ordered Hg0.5Zn0.5BeTe2 in #82; r²SCAN+rVV10; lowest Γ-point optical vibrational wavenumber 46 cm^-1; maximum zone-center phonon frequency with LO-TO splitting 476 cm^-1
HgICl in #26; r²SCAN with spin-orbit coupling; energy gap from the r2SCAN meta-GGA with spin-orbit interaction 1.49 eV